Computed values

Compound & Space group & Case & Theory & Remark & Result \\
\hline
Au$_{3}$Zn$_{2}$Al & No. 65 & - & r²SCAN & - & DOS at the Fermi level 0.20 per eV per atom \\
SrLa$_{8}$Co$_{4}$ & No. 87 & - & r²SCAN & - & C$_{16}$ -0.2 GPa \\
Sc$_{4}$Pt$_{2}$In$_{5}$ & No. 10 & - & r²SCAN & - & R(450 nm) 49 %; R(550 nm) 54 %; R(633 nm) 57 %; R(650 nm) 59 % \\
Sc$_{2}$Pt$_{3}$Cu$_{4}$ & No. 12 & - & r²SCAN & - & Sc 3d partial density of states at the Fermi level per eV per Sc atom 0.59; Pt 5d partial density of states at the Fermi level per eV per Pt atom 0.23; Cu 3d partial density of states at the Fermi level per eV per Cu atom 0.10 \\
Pt2CuSn4 & R-3m & - & r²SCAN & - & unscreened plasma frequency 5.80 eV; v$_{F}$,rms 8.87 ×10⁵ m/s; resistivity–mean free path product (ρλ) 13.4 ×10⁻¹⁶ Ω m²; min. plasma freq. 4.38 eV; ω$_{p}$,max 6.39 eV; product of bulk resistivity and mean free path (ρ$_{0λ}$) along the optimal axis 11.0 ×10⁻¹⁶ Ω m² \\
MgPt$_{2}$ & No. 62 & - & r²SCAN & - & number of electrons in occupied 5d states per Pt atom 9.2; occupied Pt 5d band center relative to the Fermi level -3.22 eV \\
Ga$_{2}$CrTe$_{4}$ & No. 164 & - & r²SCAN+rVV10 & - & Re(ε) at 633 nm 8.5; optical dielectric constant (imaginary part, 633 nm) 5.3 \\
PtCu$_{5}$ & No. 12 & - & r²SCAN & - & DOS at the Fermi level 0.30 per eV per atom \\
LiAg$_{2}$Br$_{2}$Cl & No. 36 & - & r²SCAN+rVV10 & - & energy above the convex hull 81 meV atom⁻¹; E$_{coh}$ per atom 2.96 eV atom⁻¹; mass density 4.43 g/cm3 \\
Ca$_{2}$Ir$_{2}$AlSn$_{3}$ & No. 8 & 193Ir Mössbauer spectrum & r²SCAN & - & mean IS (vs. metallic Ir) 0.24 mm/s \\
Ag$_{5}$(PO$_{4}$)Se & No. 129 & - & GW (G₀W₀@r²SCAN) & - & theoretical bandgap energy 1.5 eV \\
RbPuF6 & R-3 & - & r²SCAN & - & Pu atomic magnetic moment μ(Pu) 2.65 μB \\
Li$_{2}$Nb(PO$_{4}$)$_{2}$ & No. 58 & - & r²SCAN shifted to the HSE06 gap & - & refractive index along the a axis at 589 nm 1.77; index of refraction for b-polarized light (589 nm) 1.77; index of refraction for c-polarized light (589 nm) 1.74 \\
ThGeS & I4/mmm & - & r²SCAN & metallic, and in good metals electrons carry most of the heat & bulk modulus divided by modulus of rigidity 1.69; longitudinal elastic wave velocity (v$_{l}$) 4.77 km s⁻¹; transverse acoustic velocity 2.74 km s⁻¹; average speed of sound 3.04 km s⁻¹; θ$_{D}$ 321 K; glass limit of κ$_{lat}$ 0.72 W/m-K \\
MgCuZn & No. 115 & - & r²SCAN & - & absorptive part of the interband relative permittivity at 0.5 eV 104; absorptive part of the interband relative permittivity at 0.75 eV 82; absorptive part of the interband relative permittivity at 1 eV 67; absorptive part of the interband relative permittivity at 1.25 eV 50; absorptive part of the interband relative permittivity at 1.5 eV 29; absorptive part of the interband relative permittivity at 2 eV 16 \\
La6CuAl & I4/mmm & - & r²SCAN & - & lightness (L*) 83; a* coordinate in CIELAB color space 1; b* (CIELAB color) 0.00; CIELAB chroma 1 \\